Simulation summary

Compound & Space group & Theory & Remark & net magnetic moment μ [Bohr magnetons per atom] \\
\hline
ZrGeTe$_3$Se & Cmc2$_1$ & r²SCAN+rVV10 & - & 0.00 \\
Ba$_3$Ge$_2$C$_6$H$_3$ & R3m & DFT-PBEsol & - & 0.00 \\
La$_2$MgZrO$_6$ & P2$_1$/c & DFT-PBEsol & - & 0.00 \\
K$_2$AuBi & Cmcm & r²SCAN+rVV10 & - & 0.00 \\
Ca2Mg2Cd & I4/mmm & DFT-PBEsol & - & 0.00 \\
Ta$_2$ReB$_2$ & P4/mbm & DFT-r2SCAN & - & 0.00 \\
HfTiH3 & Cmmm & DFT-r2SCAN & the magnetic order is undecided & 0.00 \\
MgPdSn & P6$_3$mc & DFT-r2SCAN & - & 0.00 \\
LiBa$_2$ScPb$_2$ & P$\bar{4}$m2 & DFT-r2SCAN & - & 0.00 \\
Tl$_3$LaCu$_2$Te$_4$ & C2/m & r²SCAN+rVV10 & - & 0.00 \\
LaIr$_3$B$_2$ & P6/mmm & r²SCAN+rVV10 & - & 0.00 \\
YSF & P-62m & DFT-r2SCAN & - & 0.00 \\
CaCdGe & P4/nmm & DFT-PBE & - & 0.00 \\
Ca$_3$SnH$_2$ & Cmcm & DFT-r2SCAN & - & 0.00 \\
LiMo$_6$S$_8$ & R$\bar{3}$ & DFT-r2SCAN & - & 0.00 \\
Cs$_2$Pb$_2$Te$_3$ & R32 & DFT-r2SCAN & - & 0.00 \\
InZrTe2 & R-3m & DFT-r2SCAN & - & 0.00 \\
ScBeB & P-6m2 & r²SCAN+rVV10 & - & 0.00 \\
Pd$_4$Be$_3$Al & P4/mmm & DFT-r2SCAN & - & 0.00 \\
Cs$_{14}$Zr$_7$AsF$_{39}$ & P3 & DFT-r2SCAN & - & 0.00 \\
TlScS2 & R-3m & r²SCAN+rVV10 & - & 0.00 \\
OsBeGe & P4/nmm & DFT-r2SCAN & - & 0.00 \\
Nb$_2$BeB$_2$ & P4/mbm & DFT-r2SCAN & - & 0.00 \\
Zr5Sn3N & P63/mcm & DFT-r2SCAN & - & 0.00 \\
LiInRh$_4$O$_8$ & F$\bar{4}$3m & DFT-r2SCAN & - & 0.00 \\
KTlSn$_2$O$_3$ & Cm & DFT-r2SCAN & - & 0.00 \\
KBaNbO$_4$ & Aem2 & DFT-HSE06 & - & 0.00 \\
BaAu$_5$ & P6/mmm & DFT-PBEsol & - & 0.00 \\
InSeBr & R3m & r²SCAN+rVV10 & - & 0.00 \\
Ca$_2$PtTe$_2$Cl$_4$ & P$\bar{3}$m1 & vdW-DF3-opt2 & - & 0.00 \\
SrLaCrS4 & I4mm & r²SCAN+rVV10 & - & 0.00 \\
Hf$_2$Se & R3m & DFT-r2SCAN & - & 0.00 \\